DFT results

When monoclinic Sr2YAg5S6 [C2/m] is calculated with AMSET (on r2SCAN's bands), the electron mobility in the photodiode is 32.3 cm²/(V s) and the μ_p in the photodiode is 8.4 cm²/(V s).

We ran AMSET (on r2SCAN's bands) on cubic barium metastannate [Pm-3m] (wavelength: 266, thickness: 1000, diameter: 30, bias: 2, gap: G0W0, bands: semilocal) and found that its electron mobility in the photodiode is 195.0 cm²/(V s) and its μ_p in the photodiode is 6.1 cm²/(V s).

When trigonal Mg2ZnO3 [P-3m1] is calculated with AMSET (on r2SCAN's bands), the electron mobility in the photodiode is 153.8 cm²/(V s) and the μ_p in the photodiode is 7.1 cm²/(V s).

We ran AMSET (on r2SCAN's bands) on beta-tellurium(VI) oxide and found that its electron mobility in the photodiode is 64.4 cm²/(V s) and its μ_p in the photodiode is 5.8 cm²/(V s).

We ran AMSET (on HSE06's bands) on Ba5Bi2O2 [Cc] (wavelength: 850, thickness: 1500, diameter: 30, bias: 3, gap: HSE06, bands: hse06) and found that its electron mobility in the photodiode is 62.2 cm²/(V s) and its μ_p in the photodiode is 64.7 cm²/(V s).

When MgSb2Se4 [R-3m] is calculated with AMSET (on HSE06's bands), the electron mobility in the photodiode is 172.7 cm²/(V s) and the μ_p in the photodiode is 38.8 cm²/(V s).

We ran AMSET (on r2SCAN's bands) on orthorhombic NaAlP2S6 [Fdd2] and found that its electron mobility in the photodiode is 18.0 cm²/(V s) and its μ_p in the photodiode is 3.0 cm²/(V s).

We ran AMSET (on HSE06's bands) on GeSiSe3 [C2/m] and found that its electron mobility in the photodiode is 107.2 cm²/(V s) and its μ_p in the photodiode is 20.9 cm²/(V s).

We ran AMSET (on HSE06's bands) on HgGa4As4Se [R3m] and found that its electron mobility in the photodiode is 2119.3 cm²/(V s) and its μ_p in the photodiode is 145.3 cm²/(V s).

When hexagonal Li8GeO6 [P63cm] (wavelength: 193, thickness: 2000, diameter: 50, bias: 3, gap: HSE06, bands: semilocal, shift: 0.75) is calculated with AMSET (on r2SCAN's bands) (remark: with an input set by hand), the electron mobility in the photodiode is 68.9 cm²/(V s) and the μ_p in the photodiode is 2.1 cm²/(V s).

We ran AMSET (on r2SCAN's bands) on tetragonal La2MoO6 [I41/acd] and found that its electron mobility in the photodiode is 3.0 cm²/(V s) and its μ_p in the photodiode is 3.4 cm²/(V s).

When orthorhombic LaTeCl [Pnma] is calculated with AMSET (on r2SCAN's bands), the electron mobility in the photodiode is 32.2 cm²/(V s) and the μ_p in the photodiode is 16.3 cm²/(V s).

We ran AMSET (on r2SCAN's bands) on Ca3SbN [Pm-3m] and found that its electron mobility in the photodiode is 100.6 cm²/(V s) and its μ_p in the photodiode is 149.9 cm²/(V s).

We ran AMSET (on r2SCAN's bands) on tetragonal LaOBr (lanthanum oxide bromide) [P4/nmm] and found that its electron mobility in the photodiode is 10.3 cm²/(V s) and its μ_p in the photodiode is 4.9 cm²/(V s).

When monoclinic Mg7Al22O40 [Cm] is calculated with AMSET (on r2SCAN's bands), the electron mobility in the photodiode is 129.2 cm²/(V s) and the μ_p in the photodiode is 9.3 cm²/(V s).

We ran AMSET (on r2SCAN's bands) on rhombohedral Dy9Al5S21 [R3] (wavelength: 270, thickness: 2000, diameter: 80, bias: 5, gap: HSE06, bands: semilocal) and found that its electron mobility in the photodiode is 8.0 cm²/(V s) and its μ_p in the photodiode is 14.1 cm²/(V s).